compound & functional & ⁴T2 absorption [eV] & Stokes shift of ⁴T2 [eV] & emission energy [eV] \\
\hline
Rb2NaInF6 doped with trivalent chromium & VASP and PySCF (embedded CASSCF) & 1.721 & 0.336 & 1.385 \\
Cs2LiScCl6:Cr³⁺ at 8 GPa & VASP and PySCF (embedded CASSCF) & 1.656 & 0.274 & 1.382 \\